First-principles data

[PBEsol on HSE06 geometries] monoclinic ZrO2, vanadium-for-zirconium substitution, charge +2, spin 1/2, about C1 symmetry, nucleus: V with 6 O at 1.71 to 2.35 Å, part of the defect, 2.86 Å from the atom with the most spin (remark: a lower, rearranged state exists): net spin on the atom (in its Voronoi cell) = -0.009 electrons
[HISS] O vacancy in amorphous In-Ga-Sn-Zn oxide (In:Ga:Sn:Zn = 2:1:1:2) (remark: a learned potential made the glass; leaves out levels buried in the valence band; some of its traps are shallow in r2SCAN, and may ionise in a larger cell): standard deviation over sites of the filled Kohn-Sham defect level (charge 0) = 0.39 eV
[transition-state theory on RPBE with PBEsol's prefactor] one Bi adatom at the triangular-microfaceted B step of the Ru(0001) surface (remark: the same calculation in r2SCAN+rVV10 missed its lab check on barriers; only a scale, as the barrier is under 3 kT): rate per path of hopping on the terrace (400 °C) = 7.5e+10 s⁻¹
[r²SCAN] hexagonal Ti3SiC2 [P63/mmc, no. 194], germanium diffusing by the vacancy mechanism, substitutional on the Si site, paired with V_Si: Bader charge of Ge (at the transition state) = -1.20 e, magnetic moment of Ge (at the transition state) = 0.01 μB, relaxation volume (at the transition state) = 3.6 Å³, shortest Ge-Si distance (at the transition state) = 2.45 Å, shortest Ge-Ti distance (at the transition state) = 2.51 Å